hcp yttrium (space group P6₃/mmc, No. 194), (101̄1) facet, 8.2 Å film
functional: WC
density of states within about 0.2 eV of the Fermi level: 2.202 states/eV per atom

NiRu, thin (100)-oriented layer, about 8 Å thick ({111} on the underlying cubic axes), with Rh for the outermost Ni
functional: revPBE
density of states within about 0.2 eV of the Fermi level: 1.421 states/eV per atom